First-principles data

| formula | space group | case | theory | remark | result | experiment |
|---|---|---|---|---|---|---|
| ordered PtS0.25Se1.75 | Pm | free-standing 2D crystal, 2 ML | PBE+D3(BJ) | doubtful | electron affinity 4.49 eV | - |
| TiSiN2O | Cc | - | PBE | - | formation energy -1.70 eV per atom | - |
| CuIn5Se8 | I-4m2 | Co substituting for In (6-fold site), 1 in 10 | r2SCAN | - | lattice constant a 7.878 Å; lattice constant c 11.12 Å; mean distance from the doped site to its 6 nearest neighbours 2.480 Å; change in volume per atom -3.412 % | - |
| LiNS3 | R-3c | - | HSE06 | - | calculated band gap 0.00 eV | - |
| 4H-Ge | - | (0001) surface plane, d_slab = 13.1 Å, hydrogen termination | PBE | doubtful: it includes the strain energy of another functional's geometry | surface energy relative to the bulk and H2 molecules 0.281 J/m² | - |
| Ti2CO | R-3m | neutral N interstitial, 28-atom cell, from the pure elements | PET-OMAD-S (machine-learned potential) | - | formation energy 2.01 eV | - |
| HgCd2Be2Te5 | Cm | - | LDA | - | lattice constant a 7.416 Å; lattice constant b 4.284 Å; lattice constant c 18.00 Å | - |
| SeS5 | C2 | - | LDA | doubtful: the cell and its end members may not have kept one structure | energy of mixing from Se and S in the P3221 structure 14.16 meV/atom | - |
| Zn2Ca2S3Se | P3m1 | (11-20) surface plane, d_slab = 10.4 Å | PBE | - | calculated smallest direct gap 2.260 eV | - |
| YAlO3 | P3m1 | - | HSE06@PBE | - | calculated smallest direct gap 5.044 eV | - |
| MoTa | - | (010)-oriented slab, film thickness ~14 Å, {110}-oriented with respect to the parent cubic axes, Nb in place of the outermost Ta | PBEsol | - | mean distance to the nearest neighbour 2.715 Å; height between the outermost atoms 11.55 Å; distance from a replaced site to the nearest atom of the rest of the film 2.740 Å | - |
| Ni3Pd2 | C2/m | (100) surface plane, d_slab = 7.3 Å | PBEsol | - | net magnetic moment 0.57 μB per atom | - |
| TiZrS3Se | P3m1 | antimony-on-zirconium substitution, substitution level 1/4 | LDA | doubtful | net spin moment of the cell 0.099 μB; largest spin moment on one atom 0.012 μB | - |
| ordered SnSe0.5Te0.5 | R-3m | neutral vacant selenium site, 28-atom simulation cell | PW91 | doubtful | net spin moment of the cell 0.000 μB | - |
| Al4In2NAs5 | P3m1 | neutral vacant arsenic site (site 2 of 5), 36-atom simulation cell | r2SCAN | doubtful | net spin moment of the cell 0.126 μB; largest spin moment on one atom 0.013 μB | - |
| AlSe | C2/m | neutral Se interstitial, 36-atom cell | HSE06 | - | calculated widest gap near the Fermi level 2.422 eV; calculated gap between filled and empty levels 2.422 eV | - |
| tetragonal WO3 | P4/nmm | neutral vacant tungsten site, 32-atom simulation cell | PBE | - | mean outward shift of the defect site's first shell of neighbours 0.062 Å; largest shift of a host atom 0.313 Å | - |
| AlGa2SbAs2 | Imm2 | (100) surface plane, d_slab = 8.3 Å | PBE+rVV10L | doubtful: it includes the strain energy of another functional's geometry | surface energy 0.68 J/m² | - |
| TiMg4SiO8 | P3m1 | - | PBEsol+U | - | calculated widest gap near the Fermi level 4.517 eV; calculated gap between filled and empty levels 4.517 eV | - |
| Sn8AuPd | C2 | indium-on-tin substitution (site 1 of 2), substitution level 1/24 | MACE-MPA-0 (machine-learned potential) | - | substitution energy -0.06 eV | - |
| anatase TiO2 | - | (110) surface plane, d_slab = 6.7 Å | HSE06 | - | ionization potential 7.50 eV | TiO2 (anatase, I41/amd): ionisation energy = 7.3 eV (valence band maximum relative to vacuum) |
| SnSi2 | P3m1 | (11-20) surface plane, d_slab = 6.2 Å, hydrogen termination | PBEsol | - | surface energy relative to the bulk and H2 molecules 0.178 J/m² | - |
| Ta5NbN3 | Cm | neutral Nb-on-Ta antisite (site 3 of 3), 27-atom cell, from the pure elements | MACE-MPA-0 (machine-learned potential) | - | formation energy 0.06 eV | - |
| Ti4N4SO | Cm | - | SevenNet-0 (machine-learned potential) | - | elastic Debye temperature 336.0 K | - |
| Zn3Cd2S4Se | R3m | - | Stillinger-Weber (force field) | - | bulk modulus 76 GPa | - |
| InScN2 | P3m1 | under -1% of biaxial strain in the (0001) plane | PBEsol | - | calculated widest gap near the Fermi level 1.446 eV; calculated gap between filled and empty levels 1.446 eV | - |
| VMoSTe3 | P3m1 | neutral molybdenum-on-vanadium antisite, 24-atom simulation cell | LDA | - | density of states within about 0.4 eV of the Fermi level 0.427 states/eV per atom; net spin moment of the cell 0.000 μB; largest spin moment on one atom 0.000 μB | - |
| Mo3W4 | I4/mmm | - | PBEsol | doubtful | density of states within about 0.2 eV of the Fermi level 0.480 states/eV per atom | - |
| In2Al3GaN6 | P3m1 | cadmium-on-gallium substitution, substitution level 1/4 | MACE-MPA-0 (machine-learned potential) | - | substitution energy 2.70 eV | - |
| CdGeBrCl5 | - | free-standing 2D crystal | HSEsol | doubtful: it includes the strain energy of another functional's geometry | energy of mixing from CdGeBr6 and CdGeCl6 as such sheets 1.313 meV/atom | - |
| Sc2V | P-6m2 | (11-20) surface, 4.7 Å film | PBE | - | net magnetic moment 0.60 μB per atom | - |
| zinc-blende NbN | F-43m | (110) surface, 6.7 Å film | PET-OMat-S (machine-learned potential) | - | surface energy 0.68 J/m² | - |